Compound & Symmetry & Case & Theory & Result \\
\hline
Al7P3As2Sb2 & R3m & biaxial ε∥ = -1.5%, (0001) plane & PBEsol & energy relative to the unstrained cell 5.203 meV/atom; mean in-plane stress, positive in tension -2.364 GPa \\
ordered AlP0.5As0.5 & P-4m2 & biaxial ε∥ = +2.4%, (001) plane & PBE & energy relative to the unstrained cell 8.850 meV/atom; mean in-plane stress, positive in tension 2.614 GPa \\
Fe6Co & C2/m & biaxial ε∥ = +1.6%, (001) plane & EAM (force field) & energy relative to the unstrained cell 6.664 meV/atom; mean in-plane stress, positive in tension 5.577 GPa \\
ordered Sn0.125Si0.875C & P3m1 & biaxial ε∥ = -1.6%, (0001) plane & PET-OMAD-S (machine-learned potential) & energy relative to the unstrained cell 9.319 meV/atom; mean in-plane stress, positive in tension -8.845 GPa \\
Al8BC5 & R-3m & +1.6% uniaxial strain parallel to [0001] & PET-OMat-S (machine-learned potential) & energy relative to the unstrained cell 2.910 meV/atom; uniaxial stress, positive in tension 4.837 GPa \\
SrPbRu2O6 & I-42m & biaxial ε∥ = +1%, (110) plane & MACE-MPA-0 (machine-learned potential) & energy relative to the unstrained cell 1.715 meV/atom; mean in-plane stress, positive in tension 2.142 GPa \\
ordered Mg0.5Zn0.5Se & R3m & biaxial ε∥ = +1.5%, (0001) plane & PET-MAD-S 1.6 (machine-learned potential) & energy relative to the unstrained cell 3.558 meV/atom; mean in-plane stress, positive in tension 1.510 GPa \\
B1 lithium chloride & - & biaxial ε∥ = +4.5%, (110) plane & MACE-MPA-0 (machine-learned potential) & energy relative to the unstrained cell 15.96 meV/atom; mean in-plane stress, positive in tension 2.978 GPa \\
B4N3P & R-3m & +4.5% shear strain between [1-100] and [11-20] & r2SCAN+D3(BJ) & energy relative to the unstrained cell 13.37 meV/atom; shear stress 8.583 GPa \\
cubic germanium telluride & - & biaxial ε∥ = +3%, (001) plane & MACE-MPA-0 (machine-learned potential) & energy relative to the unstrained cell 20.04 meV/atom; mean in-plane stress, positive in tension 3.661 GPa \\
KLaPdO3 & C2/m & +1.6% biaxial strain in the (010) plane & SevenNet-l3i5 (machine-learned potential) & energy relative to the unstrained cell 3.123 meV/atom; mean in-plane stress, positive in tension 1.818 GPa \\
titanium dioxide-II & - & -1% uniaxial strain parallel to [010] & Buckingham (force field) & energy relative to the unstrained cell 0.732 meV/atom; uniaxial stress, positive in tension -2.349 GPa \\